According to GGA-PBE, In4AlGa3P6As2 (Pm) (-2.4% biaxial strain in the (001) plane, other dimensions held) (remark: doubtful: the gap is so narrow that the bands may be inverted) has an electron effective mass of 0.06 mₑ.
At the r²SCAN level, alpha-TeO₂ ([110] axis strained by -3.6%, remaining dimensions unchanged) shows an electron effective mass of 0.80 mₑ.
According to GGA-PBE, Mg₂GeSiN₄ (Pc, No. 7) (uniaxial strain ∥ [010]: +0.75%) has an electron effective mass of 0.30 mₑ.
According to GGA-PBE, SnZn₂GeO₆ (C2/m, No. 12) (uniaxial strain ∥ [001]: -2%) has an electron effective mass of 0.22 mₑ.
At the r²SCAN+rVV10 level, Ga₂In₂SeTe₃ (Fmm2, No. 42) (+1.5% (100) biaxial strain) shows an electron effective mass of 0.20 mₑ.
At the GGA-PBE level, a sheet of Zr3Se5S shows an electron effective mass of 0.39 mₑ.
At the PBE+D3(BJ) level, δ-GaSe (P63mc) shows an electron effective mass of 0.11 mₑ. As measured, GaSe (phase not stated) has an electron mass of 0.3 m_e (along c, direct-gap conduction band minimum).
At the GGA-PBEsol level, Sn₂ScKO₆ (Amm2, No. 38) shows an electron effective mass of 0.23 mₑ.